* interstitial O in amorphous In2O3, charge -2, as an oxide ion, with O bonded to In at 2.16 Å, In at 2.17 Å, In at 2.20 Å, In at 2.25 Å: r2SCAN (remark: a learned potential made the glass) largest harmonic vibrational wavenumber with only the defect atoms free to move 529 cm-1, Bader charge on that O atom -1.28 e